Computed values

| Formula | Space group | Case | Method | Remark | Result |
|---|---|---|---|---|---|
| BaLa$_{2}$ZrO$_{6}$ | R3, #146 | - | GGA-PBEsol | - | hole mass (harmonic mean over directions) 1.578 m_e; shear modulus (Hill average) 38.01 GPa; Young's modulus (Hill average) 101.8 GPa; elastic constant C11 206.7 GPa; elastic constant C12 122.1 GPa |
| LiBeAs | P-6m2 | - | PET-MAD-S 1.6 (machine-learned potential) | - | energy of formation 0.3 eV per atom |
| Cu3Au-type Pt$_{3}$Cd | - | on the lattice of Pt3In | r²SCAN | without LO-TO splitting | top optical phonon 184 cm⁻¹ |
| Mg2LaZn4 | I4/mmm | - | HSEsol+SOC | - | computed band gap 0.0 eV |